DFT results

Pb2ZrTiO6 (R3m), -2% uniaxial strain along [0001] / GGA-PBEsol / mean atomic volume: 13 Å^3/atom